formula  symmetry  system  functional  remark  result
Mo₃Ni  Pm3̄m, no. 221  -  r²SCAN  -  density of states within about 0.2 eV of the Fermi energy 0.781 states/eV per atom; Fermi-surface average of v_F 5.391 10⁵ m/s
TaSi₅C₆  P3m1, no. 156  -  PET-MAD-S 1.6 (machine-learned potential)  -  isotropic shear modulus μ (Hill approximation) 146.8 GPa; Young's modulus (Voigt–Reuss–Hill average) 355.8 GPa; c11 426.2 GPa; c12 93.75 GPa; c13 81.66 GPa; c33 487.9 GPa
K₂SeBr₆  Fm3̄m, no. 225  +0.5% biaxial strain in the (001) plane  GLLB-SC  -  theoretical minimum direct band gap 3.174 eV
Sb₂Ge₃O₉  -  ultrathin sheet, +0.5% uniaxial strain in its plane, at right angles to a shortest lattice vector  r²SCAN  -  electron affinity χ 2.01 eV
Sr2NbSnO6  P4/m  -  PW91  -  theoretical electronic band gap 0.00 eV
InAl₃Sb₄  Pm, no. 6  at 0.5 GPa  PBEsol  -  cell volume per atom 30.2 Å3/atom
Sc₃InAl₂N₆  Cm, no. 8  +0.75% biaxial strain in the (001) plane  SevenNet-l3i5 (machine-learned potential)  -  cell volume per atom 10.9 Å3/atom
Al₂CS  R3m, no. 160  -3.6% biaxial strain in the (0001) plane, other dimensions held  PBE+D3  doubtful  m_h* (harmonic average over directions) 0.514 m_0